First-principles data

Compound	Case	Method	Total magnetization of the cell [μB]	Maximum site-projected spin moment [μB]
CaPS3	neutral P vacancy in a sheet, 40-atom cell	DFT-r2SCAN	1	0.188